## the gas-phase dissociative electron attachment e⁻ + RuH(PF3)3 → RuH(PF3)2⁻ + PF3
B2GP-PLYP-D3(BJ)//ωB97X-D3(BJ) results
remark: not checked against measurements
thermochemical reaction threshold ΔE(0 K): -0.63 eV

## gas-phase ion-pair formation e⁻ + HfMeF3 → HfMeF2⁺ + F⁻ + e⁻
PBE0-D3(BJ)//ωB97X-D3(BJ) results
remark: not checked against measurements
thermochemical reaction threshold ΔE(0 K): 11.02 eV

## gas-phase dissociative electron attachment e⁻ + PCl2(OEt) → PCl(OEt) + Cl⁻
r²SCAN-D4//ωB97X-D3(BJ) results
remark: not checked against measurements
thermochemical reaction threshold ΔE(0 K): -0.03 eV

## gas-phase dissociative ionization e⁻ + TeH(SMe) → Te(SMe) + H⁺ + 2 e⁻
PBE0-D3(BJ)//ωB97X-D3(BJ) results
remark: not checked against measurements
thermochemical reaction threshold ΔE(0 K): 16.08 eV